Simulation summary

CaSr₂F₆ in P3̄m1, neutral H in an interstitial position, 36-atom supercell, referenced to the pure elements
functional: PW91
remark: doubtful: it includes the strain energy of another functional's geometry
formation energy: 2.4 eV

Ti₂SO in Imm2, neutral S vacancy defect, 32-atom supercell, referenced to the pure elements
functional: LDA
remark: doubtful: it includes the strain energy of another functional's geometry
formation energy: 4.5 eV

TaTi3Si4 in Pmmm, neutral Ti-on-Si antisite (site 1 of 2), 32-atom cell, from the pure elements
functional: PET-OMat-S (machine-learned potential)
formation energy: 0.3 eV

Al₂SbBi in P4̄m2, neutral Al vacancy defect, 32-atom supercell, referenced to the pure elements
functional: LDA
remark: doubtful
formation energy: 1.6 eV

ordered Ga₀.₁₂₅Al₀.₈₇₅N in Pm, neutral N vacancy defect (site 1 of 8), 32-atom supercell, referenced to the pure elements
functional: r2SCAN
remark: doubtful: it includes the strain energy of another functional's geometry
formation energy: 6.9 eV

Pb₃S₂Se in P1̄, neutral S vacancy defect (site 1 of 3), 36-atom supercell, referenced to the pure elements
functional: LDA
remark: doubtful: it includes the strain energy of another functional's geometry
formation energy: 2.6 eV

W₃TaS₇Se in P3m1, neutral S vacancy defect (site 2 of 7), 36-atom supercell, referenced to the pure elements
functional: SevenNet-0 (machine-learned potential)
remark: doubtful: it includes the strain energy of another functional's geometry
formation energy: 2.8 eV

Na3BN2 in P21/c, neutral B interstitial, 24-atom cell, from the pure elements
functional: PBE
formation energy: 2.6 eV

TiSi₂O₆ in C2, neutral Si vacancy defect, 36-atom supercell, referenced to the pure elements
functional: PBE
formation energy: 15.6 eV

Nb2S3Se in P3m1, neutral Se vacancy, 24-atom cell, from the pure elements
functional: PET-OMAD-S (machine-learned potential)
remark: doubtful: it includes the strain energy of another functional's geometry
formation energy: 2.4 eV

Ga₃PAsSb in P3m1, neutral Sb vacancy defect, 24-atom supercell, referenced to the pure elements
functional: PET-OMAD-S (machine-learned potential)
formation energy: 2.0 eV

AlCuSSe in Cm, neutral S-on-Se antisite, -2.25% biaxial strain in the (112̄0) plane of the ordered structure, 36-atom supercell, referenced to the pure elements
functional: r2SCAN
formation energy: -0.3 eV

WHfO₅ in Pmc2₁, neutral Li in an interstitial position, 28-atom supercell, referenced to the pure elements
functional: LDA
remark: doubtful: it includes the strain energy of another functional's geometry
formation energy: -1.2 eV

GeSi13 in R3m, neutral Si vacancy (site 3 of 13), 42-atom cell, Si-rich
functional: PBE
formation energy: 3.5 eV

SnGeSSe in R3m, neutral Sn self-interstitial, 28-atom supercell, referenced to the pure elements
functional: optB86b-vdW
remark: doubtful: it includes the strain energy of another functional's geometry
formation energy: 2.2 eV

SnSiO4 in Cmmm, neutral O vacancy (3-fold site), 24-atom cell, from the pure elements
functional: MACE-MPA-0 (machine-learned potential)
formation energy: 4.3 eV

Cu₂CaSrO₄ in P4/mmm, neutral Ca vacancy defect, 32-atom supercell, referenced to the pure elements
functional: PBE
formation energy: 7.1 eV

gallium monoselenide, neutral Se vacancy defect in a sheet, 36-atom simulation cell, Ga-rich chemical potentials
functional: PET-OMat-S (machine-learned potential)
formation energy: 1.5 eV

MgAu2SiO4 in P-3m1, neutral Au vacancy, 32-atom cell, from the pure elements
functional: PET-OMat-S (machine-learned potential)
formation energy: 0.7 eV

ordered Cd₀.₅Zn₀.₅S in P4̄m2, neutral Cd-on-Zn antisite, 32-atom supercell, referenced to the pure elements
functional: PET-OMat-S (machine-learned potential)
formation energy: 0.3 eV

AlGaIn₂As₄ in P4̄2m, neutral Ga self-interstitial, 32-atom supercell, referenced to the pure elements
functional: PBEsol
remark: doubtful: it includes the strain energy of another functional's geometry
formation energy: 2.0 eV

ordered InSe₀.₅S₀.₅ in R3m, neutral Se-on-S antisite, 28-atom supercell, referenced to the pure elements
functional: PET-MAD-S 1.6+D3(BJ) (machine-learned potential)
formation energy: 0.2 eV

Al₁₂W₂NbTi in I4/mmm, neutral Al vacancy defect (next to 8 Al, 1 Nb, 1 Ti and 2 W), 32-atom supercell, referenced to the pure elements
functional: PBE
remark: doubtful: it includes the strain energy of another functional's geometry
formation energy: 1.7 eV

ordered TiSi₀.₅Ge₀.₅ in Pmmm, neutral Ge vacancy defect, 32-atom supercell, referenced to the pure elements
functional: PBE
formation energy: 2.0 eV

Ru3Ga4 in P-1, neutral Ga vacancy (7-fold site), 35-atom cell, Ga-rich
functional: PBEsol
formation energy: 2.3 eV

tungsten(IV) sulfide, neutral W-on-S antisite in a sheet, 36-atom simulation cell, W-rich chemical potentials
functional: PBE
remark: doubtful: it includes the strain energy of another functional's geometry
formation energy: 5.5 eV

Ti₂Hf₂CN₃ in R3̄m, neutral N vacancy defect (next to 3 Hf and 3 Ti), 32-atom supercell, referenced to the pure elements
functional: optB88-vdW
remark: doubtful: it includes the strain energy of another functional's geometry
formation energy: 3.5 eV

B20 CoGe in P213, neutral Co vacancy, 32-atom cell, Co-rich
functional: LDA
remark: doubtful: it includes the strain energy of another functional's geometry
formation energy: 0.9 eV

PtPdTe₂ in P3̄m1, neutral N in an interstitial position, 36-atom supercell, referenced to the pure elements
functional: PBE
remark: doubtful: it includes the strain energy of another functional's geometry
formation energy: 3.3 eV

GeSiO4 in P21212, neutral O vacancy (next to 1 Ge and 2 Si), 24-atom cell, from the pure elements
functional: MACE-MPA-0 (machine-learned potential)
formation energy: 5.8 eV

hexagonal lanthanum trichloride, neutral H in an interstitial position, 24-atom simulation cell, La-rich chemical potentials
functional: PET-OMat-S (machine-learned potential)
formation energy: 1.8 eV

InAl₃PAs₃ in Amm2, neutral P-on-Al antisite (next to 4 As), 32-atom supercell, referenced to the pure elements
functional: PBE
remark: doubtful: it includes the strain energy of another functional's geometry
formation energy: 2.6 eV